Relaxed structures from a DFT study of Si on Al's site next to Te on As's site in AlAs (F-43m)

They can include metastable forms, forms that only their symmetry keeps from distorting, and reference structures, such as a clean host or a free molecule. Many lattices were held, and may come from another functional. Learned potentials proposed many of the starting structures, and made any amorphous part.

A supercell with the defect (107 Al, 107 As, 1 Si and 1 Te atoms), relaxed in r2SCAN:
216
Lattice="0 0 17.0359 0 17.0361 0 -17.0361 0 0" pbc="T T T"
Al -2.839 2.847 0
Al -8.523 8.514 0
Al -0.011 11.356 0.022
Al -14.19 14.198 0.001
Al -5.68 17.026 0.024
Te -1.519 15.52 1.32
As -15.588 1.448 1.437
As -9.938 1.421 1.418
As -4.266 1.436 1.427
As -12.769 4.267 1.424
As -7.103 4.26 1.417
As -1.42 4.264 1.42
As -15.616 7.099 1.418
As -9.94 7.097 1.417
As -4.264 7.093 1.424
As -12.777 9.934 1.417
As -7.101 9.936 1.397
As -1.425 9.921 1.415
As -15.602 12.771 1.427
As -9.944 12.772 1.424
As -4.263 12.776 1.436
As -12.773 15.617 1.42
As -7.116 15.613 1.416
Al -14.178 0.005 2.844
Al -8.523 0.003 2.842
Al -11.351 2.844 2.84
Al -17.031 2.859 2.844
Al -5.689 2.852 2.846
Al -14.192 5.685 2.84
Al -8.519 5.682 2.838
Al -2.843 5.681 2.842
Al -17.034 8.514 2.841
Al -11.354 8.517 2.838
Al -5.689 8.527 2.826
Al -14.185 11.348 2.845
Al -8.51 11.348 2.827
Al -2.817 11.356 2.829
Al -11.356 14.194 2.842
Al -5.682 14.222 2.832
Al -2.879 0.079 2.917
Al -16.96 14.158 2.916
As -4.258 9.947 4.243
As -7.089 12.779 4.244
As -12.768 1.427 4.264
As -7.101 1.421 4.261
As -1.402 1.448 4.289
As -15.609 4.269 4.264
As -9.936 4.263 4.26
As -4.26 4.261 4.262
As -12.774 7.101 4.26
As -7.097 7.101 4.255
As -1.42 7.099 4.259
As -15.615 9.936 4.26
As -9.935 9.94 4.255
As -12.775 12.776 4.262
As -1.414 12.771 4.273
As -15.589 15.634 4.289
As -9.938 15.616 4.26
As -4.265 15.624 4.274
Al -17.031 0.004 5.698
Al -11.352 0.001 5.683
Al -5.688 0.006 5.691
Al -14.193 2.843 5.682
Al -8.519 2.842 5.681
Al -2.842 2.856 5.696
Al -11.355 5.681 5.68
Al -5.682 5.682 5.679
Al 0.001 5.685 5.683
Al -14.194 8.518 5.681
Al -8.518 8.518 5.674
Al -2.844 8.522 5.671
Al -17.031 11.349 5.69
Al -11.354 11.354 5.678
Al -5.676 11.36 5.67
Al -14.18 14.194 5.696
Al -8.514 14.192 5.672
Al -2.838 14.198 5.686
As -15.612 1.425 7.107
As -9.934 1.421 7.102
As -4.26 1.424 7.1
As -12.775 4.261 7.099
As -7.098 4.26 7.099
As -1.417 4.269 7.107
As -15.615 7.102 7.102
As -9.936 7.101 7.098
As -4.26 7.099 7.094
As -12.776 9.939 7.099
As -7.099 9.937 7.091
As -1.422 9.932 7.099
As -15.613 12.776 7.1
As -9.937 12.777 7.094
As -4.26 12.776 7.095
As -12.767 15.62 7.107
As -7.104 15.615 7.1
As -1.419 15.617 7.103
Al -14.192 0.001 8.524
Al -8.519 -0.002 8.522
Al -2.842 0.003 8.519
Al -11.356 2.841 8.52
Al -5.682 2.839 8.522
Al 0.001 2.844 8.524
Al -14.195 5.68 8.519
Al -8.519 5.679 8.518
Al -2.843 5.681 8.521
Al -11.357 8.517 8.518
Al -5.682 8.515 8.512
Al -0.001 8.517 8.522
Al -14.197 11.355 8.522
Al -8.521 11.354 8.512
Al -2.842 11.354 8.517
Al -17.033 14.194 8.519
Al -11.355 14.193 8.521
Al -5.682 14.194 8.518
As -12.774 1.421 9.94
As -7.097 1.415 9.94
As -1.42 1.421 9.936
As -15.615 4.263 9.94
As -9.937 4.259 9.939
As -4.26 4.255 9.94
As -12.778 7.099 9.939
As -7.101 7.097 9.935
As -1.42 7.096 9.933
As -15.621 9.939 9.94
As -9.939 9.936 9.935
As -4.263 9.929 9.929
As -12.781 12.777 9.94
As -7.108 12.774 9.93
As -1.415 12.772 9.931
As -15.616 15.617 9.936
As -9.939 15.615 9.935
As -4.264 15.621 9.932
Al -5.685 11.351 11.339
Al -2.848 14.187 11.336
Al -17.033 0.003 11.352
Al -14.194 2.842 11.356
Al -8.518 2.835 11.358
Al -2.843 2.832 11.361
Al -11.357 5.679 11.356
Al -5.682 5.673 11.354
Al -0.001 5.682 11.357
Al -14.201 8.518 11.358
Al -8.517 8.519 11.358
Al -2.84 8.513 11.352
Al -0.012 11.348 11.365
Al -11.363 11.354 11.355
Al -14.204 14.193 11.361
Al -8.521 14.196 11.354
Al -11.354 17.034 11.357
Al -5.688 17.022 11.366
As -4.263 12.772 12.738
As -15.615 1.422 12.774
As -9.935 1.416 12.779
As -4.258 1.405 12.785
As -12.776 4.26 12.777
As -7.097 4.252 12.777
As -1.424 4.26 12.772
As -15.619 7.101 12.779
As -9.939 7.097 12.775
As -4.262 7.088 12.768
As -12.785 9.94 12.778
As -7.099 9.938 12.777
As -1.441 9.936 12.772
As -15.631 12.778 12.784
As -9.948 12.775 12.769
As -12.776 15.612 12.773
As -7.097 15.593 12.777
As -1.424 15.613 12.757
Al -14.185 0.006 14.187
Al -11.353 2.839 14.194
Al -5.677 2.83 14.199
Al -17.03 2.852 14.187
Al -14.197 5.682 14.194
Al -8.52 5.673 14.194
Al -2.841 5.679 14.193
Al -11.363 8.515 14.194
Al -5.685 8.499 14.19
Al -0.013 8.526 14.187
Al -14.205 11.359 14.199
Al -8.537 11.351 14.19
Al -2.876 11.368 14.206
Al -11.357 14.195 14.194
Al -5.664 14.158 14.212
Al -0.008 14.221 14.193
Al -8.509 17.022 14.187
Al -2.815 17.026 14.194
As -12.775 1.424 15.615
As -7.09 1.404 15.618
As -1.413 1.435 15.61
As -15.613 4.262 15.615
As -9.937 4.254 15.615
As -4.261 4.258 15.613
As -12.782 7.099 15.615
As -7.108 7.092 15.614
As -1.415 7.094 15.612
As -15.633 9.946 15.618
As -9.945 9.929 15.614
As -4.266 9.899 15.609
As -12.779 12.776 15.614
As -7.139 12.77 15.612
As -1.407 12.776 15.611
As -15.602 15.625 15.611
As -9.943 15.622 15.612
As -4.257 15.63 15.617
Si -3.668 13.368 16.209
Al -11.356 0.003 17.033
Al -16.959 0.079 16.996
Al -8.514 2.832 17.032
Al -14.18 2.856 17.034
Al -17.033 5.681 17.033
Al -11.355 5.681 17.033
Al -5.682 5.678 17.033
Al -14.204 8.522 17.032
Al -2.849 8.498 17.026
Al -11.358 11.354 17.033
Al -5.666 11.37 16.998
Al -8.539 14.188 17.028
